Simulation summary

At the r2SCAN meta-GGA level, a substitutional Zr impurity at the Y site in YAl6 (space group P4/nbm) (1 in 4) shows an energy of substitution of 0.78 eV.
At the SG4 level, a substitutional P impurity at the As site (site 2 of 4) in InGa2Al3As6 (space group R3) (1 in 24) shows an energy of substitution of -0.21 eV.